Simulation summary

r2SCAN on HSE06 geometries run on θ-Al2O3 (C2/m), F on O's site next to F on O's site, charge -1, spin 1/2, on the O site with 3 Al at a mean 1.83 Å and the O site with 3 Al at a mean 1.79 Å, about C1 symmetry, nucleus: Al with 3 O at 1.79 to 1.85 Å and 1 Al at 2.46 Å, 2.46 Å from the atom with the most spin finished: aluminum-27 nuclear quadrupole coupling eQV_zz/h = 12.4 MHz, Voronoi spin population of the atom = 0.153 electrons
PBEsol on HSE06 geometries run on wurtzite AlN, nearest-neighbor B_{Al}–B_{Al} pair, charge -1, spin 1/2, about C1 symmetry, nucleus: Al with 4 N at 1.89 to 1.92 Å, 3.1 Å from the atom with the most spin (remark: this charge is never the stable one) finished: aluminum-27 nuclear quadrupole coupling eQV_zz/h = 2.06 MHz, Voronoi spin population of the atom = 0.016 electrons